DFT results

Crystal & Space group & Functional & E_form [eV per atom] \\
\hline
LaAl2LuO6 & P3m1 & PBEsol & -2.9 \\
SnMoS3Te & P3m1 & rVV10 & -0.3 \\